{"compound": "intermetallic Fe₂Mn", "space_group": "C2/m", "system": "+3% uniaxial strain along [010]", "method": "DFT-LDA", "net moment [μB/atom]": 0.00}